First-principles data

We ran HSE06 on monoclinic potassium tetratitanate (K2Ti4O9) (No. 12) (-1.2% uniaxial strain along [010]) and found that its longest distance from K to its first shell of neighbours is 3.524 Å and its mean transverse strain is 0.404 %.
We ran HSE06 on monoclinic As3 Ga2 K2 (No. 14) (+1.5% uniaxial strain along [100]) and found that its longest distance from K to its first shell of neighbours is 3.734 Å and its mean transverse strain is -0.282 %.
We ran PBEsol on monoclinic As1 K3 P2 (No. 15) (-0.8% uniaxial strain along [100]) and found that its longest distance from K to its first shell of neighbours is 3.617 Å and its mean transverse strain is 0.551 %.
When orthorhombic Cd1 K2 Si1 Te4 (No. 42) (+2.25% biaxial strain in the (010) plane) is calculated with HSE06, the longest distance from K to its first shell of neighbours is 4.367 Å and the strain normal to the (010) plane is -1.073 %.
We ran HSE06 on orthorhombic Cd1 Ge1 K2 (No. 63) and found that its longest distance from K to its first shell of neighbours is 4.420 Å.